DFT results

r²SCAN+rVV10 predicts that tetragonal (P4mm) PbTiO₃(001) sandwiched between short-circuited Rh(001) electrodes (17 cation planes thick, ending in TiO2, fcc Rh strained to fit the film, abrupt single-domain model, at the interface that the polarization points away from) (remark: not checked against measurements) has a density of atomic contacts across the interface between film-side O and electrode-side Rh of 13.3 per nm², a closest O(film)···Rh(electrode) contact of 2.03 Å, an average O(film)–Rh(electrode) contact distance of 2.03 Å, a density of atomic contacts across the interface between film-side Ti and electrode-side Rh of 26.6 per nm², a closest Ti(film)···Rh(electrode) contact of 2.99 Å and an average Ti(film)–Rh(electrode) contact distance of 2.99 Å.
r²SCAN+rVV10 predicts that tetragonal (P4mm) KNbO₃(001) sandwiched between short-circuited Rh(001) electrodes (17 cation planes thick, ending in KO, fcc Rh strained to fit the film, abrupt single-domain model, at the interface that the polarization points toward) (remark: not checked against measurements) has a density of atomic contacts across the interface between film-side O and electrode-side Rh of 6.3 per nm², a closest O(film)···Rh(electrode) contact of 2.19 Å, an average O(film)–Rh(electrode) contact distance of 2.19 Å, a density of atomic contacts across the interface between film-side K and electrode-side Rh of 31.7 per nm², a closest K(film)···Rh(electrode) contact of 2.72 Å and an average K(film)–Rh(electrode) contact distance of 3.50 Å.